Simulation summary

With r2SCAN+rVV10, we obtain for tetragonal C10H4Cl8N2Zn [P42nm] an electron density of states mass of 4.1 m_e, an effective density of conduction states at 300 K of 2.1e+20 per cm³, a distance to the next conduction band of 0.00 eV, a hole mass of 17 m_e, a hole density of states mass of 11 m_e and an effective density of valence states at 300 K of 9.3e+20 per cm³.

Calculations on orthorhombic VCrY2O8 [F222] with r2SCAN+U shifted to the HSE06 gap yield a refractive index at long wavelengths of 2.02, an electronic permittivity of 4.09, a refractive index at 589 nm of 2.10, a birefringence at long wavelengths of 0.183, a birefringence at 589 nm of 0.218 and an onset of direct absorption at 1 per μm of 2.47 eV.

With r2SCAN+rVV10, we obtain for UTe2I2 [C2/m] a nearest neighbours (Te–Te) of 2.71 Å and a nearest neighbours (U–I) of 3.09 Å.

Calculations on Mg6Au2Al [Immm] with r²SCAN yield a mean Bader charge (Mg) of 1.43 e, a mean Bader charge (Au) of -3.27 e and a mean Bader charge (Al) of -2.02 e.

Calculations on TiTaIn2 [P4/mmm] with r²SCAN yield a nearest neighbours (In–In) of 2.95 Å, a nearest neighbours (Ta–Ta) of 2.95 Å and a nearest neighbours (Ti–Ti) of 2.95 Å.

With r²SCAN, we obtain for Hf3ZrBi2P2 [P3m1] a shear modulus of 68.8 GPa, a Young's modulus of 173 GPa, a Poisson ratio of 0.26, a density of 10.7 g/cm³, a hydrostatic bulk modulus of 118 GPa and a universal anisotropy index of 0.61.

With r²SCAN, we obtain for Y6PdSe3S2 [C2/m] a band centre from the Fermi level (filled shells, S 3p) of -5.49 eV.

Calculations on orthorhombic InRh6Sc5 [Immm] with r²SCAN yield a colour CIELAB (L*) of 72, a colour CIELAB (a*) of 6, a colour CIELAB (b*) of 14 and a colour CIELAB (C*) of 15.

With r²SCAN, we obtain for hexagonal Mn3BaGe2 [P63/mmc] (remark: metallic, and in good metals electrons carry most of the heat) a bulk over shear modulus of 1.80, a longitudinal sound speed of 4.17 km/s, a transverse sound speed of 2.36 km/s, a mean sound speed of 2.62 km/s, a Debye temperature of 281 K and a minimum lattice thermal conductivity of 0.64 W/(m K).

Calculations on tetragonal GaRu5V4 [P4/mmm] with r²SCAN yield a mean Bader basin volume (V) of 9.2 Å³, a mean Bader basin volume (Ru) of 17.2 Å³ and a mean Bader basin volume (Ga) of 11.3 Å³.

With r²SCAN, we obtain for orthorhombic Rh2NiSc6 [Fmmm] a mean Bader basin volume (Sc) of 14.5 Å³, a mean Bader basin volume (Ni) of 24.5 Å³ and a mean Bader basin volume (Rh) of 29.3 Å³.

With r²SCAN, we obtain for monoclinic Rh2Sc3Ge4 [C2/m] a field gradient Vzz (Rh) of 4.73 ×10²¹ V/m² and a field gradient's asymmetry (Rh) of 0.80.